formula; space group; functional; result
HfFeIrTl; F-43m; DFT (LDA); "N(E) within ~0.2 eV of EF 0.345 states/eV per atom; avg. Fermi velocity vF 2.491 10⁵ m/s"
Rh2Pt; Immm; vdW-DF; "N(E) within ~0.2 eV of EF 1.887 states/eV per atom; avg. Fermi velocity vF 3.438 10⁵ m/s; direction-averaged Drude plasma frequency 7.988 eV; orientation-averaged ρλ product 3.637 10⁻¹⁶ Ω m²"
Mg7Sb; P-6m2; OFR2; N(E) within ~0.2 eV of EF 0.336 states/eV per atom
YZrB4; P6/mmm; DFT (r2SCAN); "N(E) within ~0.2 eV of EF 0.223 states/eV per atom; direction-averaged Drude plasma frequency 5.261 eV; ab-plane unscreened plasma frequency 5.467 eV; intraband plasma frequency ωp (E ∥ c) 4.821 eV; orientation-averaged ρλ product 13.10 10⁻¹⁶ Ω m²; resistivity–mean free path product in the basal plane 12.02 10⁻¹⁶ Ω m²"